Simulation summary

| Compound | Symmetry | Case | Method | Remark | Result | experiment |
|---|---|---|---|---|---|---|
| PtCo3GeSi3 | Pm | +1.2% biaxial strain in the (001) plane | PBE | - | computed energy gap 0.00 eV | - |
| ZrSnS$_4$ | No. 7 | - | HSE06 | - | computed energy gap 0.89 eV | - |
| In3GaP2As2 | Amm2 | at 0.5 GPa | PBEsol | doubtful: the gap is so narrow that the bands may be crossed or inverted | computed energy gap 0.11 eV | - |
| InSbSe$_3$ | No. 160 | at 8 GPa | optB88-vdW | - | average volume per atom 23.4 Å³ per atom | - |
| Sn$_5$Si$_7$ | No. 156 | -1.6% biaxial strain in the (10-10) plane | GFN1-xTB (tight binding) | - | strain energy 4.655 meV/atom; mean in-plane normal stress in the tension-positive convention -1.672 GPa | - |
| MoFe2Al | I4/mmm | - | LDA | doubtful: it includes the strain energy of another functional's geometry | E$_f$ -0.28 eV/atom | - |
| SiTeO4 | Cmmm | - | LDA | doubtful: the gap is so narrow that the bands may be inverted | CBM effective mass 0.97 m_e | - |
| rock-salt LaS | Fm-3m | - | r2SCAN | - | elastic stiffness coefficient c$_{44}$ 24.62 GPa; polycrystalline Poisson's ratio ν (Hill average) 0.285; longitudinal sound speed in the polycrystalline material 5.019 km/s; polycrystalline shear wave velocity 2.754 km/s; Debye characteristic temperature from elastic data 310.7 K | Debye temperature = 276 K (NaCl type, calorimetric, from specific heat at helium temperatures) |
| SrPbBr$_4$ | No. 129 | - | rev-vdW-DF2 | - | E$_f$ -1.62 eV/atom | - |
| SnGeSi$_4$ | No. 44 | -2.25% biaxial strain in the (001) plane, other dimensions held | HSE06@PBE | doubtful: the step to a band edge, which was taken from another method's bands, may not hold here | computed energy gap 0.79 eV | - |
| VSe2 | - | sheet | PBEsol | - | lowest Γ-point phonon frequency excluding acoustic modes (imaginary reported as negative) 144.6 1/cm | - |
| HfSi$_2$O$_6$ | No. 21 | - | LDA | doubtful | harmonic mean of the directional hole effective masses 1.931 m_e | - |